First-principles data

Task: estimate the TASK result for extra O atom at an interstitial site near the amorphous ZrO<sub>2</sub>/amorphous Al<sub>2</sub>O<sub>3</sub> interface (5.3 Å into the amorphous ZrO2 from interface 1, bonded to 1 O + 2 Zr at charge +2, bonded to 3 Zr at charge -2) (remark: one site in one model; the glass itself may hold the carrier; not converged with the cell's size; its depth differs with its charge; the same calculation in HSE06 missed its lab check).
Answer: ε(0/-2) − E<sub>VBM</sub>, a-ZrO<sub>2</sub> 0.80 eV